First-principles data

At the DFT-r2SCAN level, Mg2GaGe (R3m) shows a ΔE_f of 0.0 eV/atom.
According to DFT-PBEsol, macedonite (TiPbO3) has a lowest ω_opt(Γ) (< 0 if imaginary) of 93.61 cm-1.